BaLaCuRuO6 (space group P1, triclinic)
functional: DFT-r2SCAN
average volume per atom: 12.7 Å³ per atom

NiIr2Pt (space group I-4m2, tetragonal)
functional: DFT-r2SCAN
average volume per atom: 13.6 Å³ per atom